According to scalar-relativistic r²SCAN, a pair of neutral Fe and Zr atoms in vacuum (lowest state found, V(r)/(Z_1Z_2e²/4πε_0r)) (remark: not checked against measurements; r2SCAN's free Zr atom has a configuration that isn't the lowest in CCSD(T)) has a screening function (1.5 Å apart) of 0.000137, a screening function (1.6 Å apart) of -0.000126 and a screening function (1.8 Å apart) of -0.000330.

According to scalar-relativistic r²SCAN, a pair of neutral In and Hg atoms in vacuum (lowest state found, V(r)/(Z_1Z_2e²/4πε_0r)) (remark: not checked against measurements) has a screening function (2.6 Å apart) of -6.92e-06 and a screening function (2.8 Å apart) of -1.49e-05.